Compound, Space group, Method, Result
ScZrCuGa, No. 216, r²SCAN, Sc 3d contribution to N(E_F) in states per eV per Sc atom 0.62; Zr 4d contribution to N(E_F) in states per eV per Zr atom 0.71; Cu 3d contribution to N(E_F) in states per eV per Cu atom 0.10; Ga 4s contribution to N(E_F) in states per eV per Ga atom 0.005; Ga 4p contribution to N(E_F) in states per eV per Ga atom 0.15
RhSe, No. 160, r²SCAN, Rh 4d contribution to N(E_F) in states per eV per Rh atom 0.62; Se 4p contribution to N(E_F) in states per eV per Se atom 0.26
Au5In, No. 12, r²SCAN, Au 5d contribution to N(E_F) in states per eV per Au atom 0.088; In 5s contribution to N(E_F) in states per eV per In atom 0.14; In 5p contribution to N(E_F) in states per eV per In atom 0.40
LaPdAgSi2, No. 119, r²SCAN, La 5d contribution to N(E_F) in states per eV per La atom 0.50; La 4f contribution to N(E_F) in states per eV per La atom 0.082; Pd 4d contribution to N(E_F) in states per eV per Pd atom 0.24; Ag 4d contribution to N(E_F) in states per eV per Ag atom 0.078; Si 3p contribution to N(E_F) in states per eV per Si atom 0.33
Ta2MnPt9, No. 123, r²SCAN, Ta 5d contribution to N(E_F) in states per eV per Ta atom 0.18; Mn 3d contribution to N(E_F) in states per eV per Mn atom 0.011; Pt 5d contribution to N(E_F) in states per eV per Pt atom 0.046
YAgAu2, No. 59, r²SCAN, Y 4d contribution to N(E_F) in states per eV per Y atom 0.77; Ag 4d contribution to N(E_F) in states per eV per Ag atom 0.029; Au 5d contribution to N(E_F) in states per eV per Au atom 0.053
AgGa2S4, No. 111, r²SCAN, Ag 4d contribution to N(E_F) in states per eV per Ag atom 0.56; Ga 4s contribution to N(E_F) in states per eV per Ga atom 0.004; Ga 4p contribution to N(E_F) in states per eV per Ga atom 0.027; S 3p contribution to N(E_F) in states per eV per S atom 0.84
Na3PaU2S6, C2/m, r²SCAN, Pa 6d contribution to N(E_F) in states per eV per Pa atom 0.11; Pa 5f contribution to N(E_F) in states per eV per Pa atom 1.61; U 6d contribution to N(E_F) in states per eV per U atom 0.33; U 5f contribution to N(E_F) in states per eV per U atom 0.42; S 3p contribution to N(E_F) in states per eV per S atom 0.041